DFT-HSE06 run on Al4LaPd2Rh (R-3m), neutral Pd_Rh defect, relative to the pure elements, supercell of 32 atoms (remark: doubtful: it includes the strain energy of another functional's geometry) finished: defect formation energy = 0.53 eV
PET-OMAD-S (machine-learned potential) run on GeTi3 (Pm-3n), neutral Ti_Ge defect, 32-atom simulation cell, Ge-rich chemical potentials finished: defect formation energy = 2.80 eV
DFT-PBEsol run on WMo3 (Pm-3n), neutral W vacancy, 32-atom cell, W-rich finished: defect formation energy = 3.27 eV
MS1 run on Na2CdGeO4 (I-4), neutral Ge-on-Cd antisite, 40-atom cell, from the pure elements (remark: doubtful: it includes the strain energy of another functional's geometry) finished: defect formation energy = 0.75 eV
DFT-HSE06 run on AsO3Sb, neutral Va_Sb defect in a sheet, relative to the pure elements, supercell of 30 atoms finished: defect formation energy = 4.21 eV
SevenNet-0 (machine-learned potential) run on Y2Sc3AlN6 (C2), neutral Y vacancy (site 1 of 2), 48-atom cell, from the pure elements finished: defect formation energy = 5.88 eV
DFT-HSE06 run on K2TaSnO6 (Fm-3m), neutral O interstitial, 30-atom cell, from the pure elements (remark: doubtful: it includes the strain energy of another functional's geometry) finished: defect formation energy = 1.85 eV
DFT-PBEsol run on Ca2GaP3Pt7 (I-4m2), neutral O_i defect, relative to the pure elements, supercell of 26 atoms finished: defect formation energy = -1.94 eV